DFT results

SrMn2F6 (C2/m), (010) surface, 6.1 Å film; r2SCAN+rVV10 (remark: not the ground state); magnetic moment: 1.1 μB/atom